When InAuZr (Cmcm, No. 63) is calculated with HSE (remark: doubtful: it includes the strain energy of another functional's geometry), the ΔE (vs. F-43m phase) is 101.3 meV atom⁻¹. When CuInSn (R-3m) is calculated with r²SCAN (remark: doubtful), the ΔE (vs. F-43m phase) is 2.09 meV atom⁻¹. We ran RPA@r²SCAN on CuMgP (P6₃mc, No. 186) and found that its ΔE (vs. F-43m phase) is -5.44 meV atom⁻¹.